LiH$_2$SeI in Pmma, no. 51, neutral hydrogen self-interstitial, 40-atom cell
functional: TASK
net spin magnetization integrated over the cell: 1.001 Bohr magnetons
maximum spin magnetic moment on a single atom: 0.439 Bohr magnetons

KMgCl$_3$ (potassium magnesium chloride) in P4/mbm, no. 127, neutral chlorine vacancy (4-fold site), 40-atom cell
functional: LDA
remark: doubtful: a missing or small moment may come from starting with too little spin, or none
net spin magnetization integrated over the cell: 0.000 Bohr magnetons
maximum spin magnetic moment on a single atom: 0.000 Bohr magnetons

YVO4 in I41/amd, Ta substituting for Y, 1 in 6
functional: MS-PBEl
net spin magnetization integrated over the cell: 1.999 Bohr magnetons
maximum spin magnetic moment on a single atom: 0.602 Bohr magnetons

Mg$_2$PN$_3$ in Cmc2$_1$, no. 36, nickel replacing phosphorus, 1 in 6
functional: PBEsol
net spin magnetization integrated over the cell: 1 Bohr magnetons
maximum spin magnetic moment on a single atom: 0.471 Bohr magnetons

MoCoSi in F-43m, no. 216, aluminum replacing cobalt, 1 in 8
functional: PBEsol
remark: doubtful
net spin magnetization integrated over the cell: 0.000 Bohr magnetons

La$_3$NTe$_3$ in C2/m, no. 12, phosphorus replacing tellurium (next to 5 La and 1 Te), 8.33% P
functional: r²SCAN+D3(BJ)-ATM
net spin magnetization integrated over the cell: 1 Bohr magnetons
maximum spin magnetic moment on a single atom: 0.373 Bohr magnetons

CaO (calcium oxide), scandium replacing calcium, 12.5% Sc
functional: mBJ
remark: doubtful: the moment doesn't fit the electron count, so bands are partly filled on this k-mesh
net spin magnetization integrated over the cell: 0.511 Bohr magnetons
maximum spin magnetic moment on a single atom: 0.226 Bohr magnetons

orthorhombic beryllium silicon nitride in Pna2$_1$, no. 33, sodium replacing silicon, 1 in 8
functional: r²SCAN
net spin magnetization integrated over the cell: 3 Bohr magnetons
maximum spin magnetic moment on a single atom: 0.524 Bohr magnetons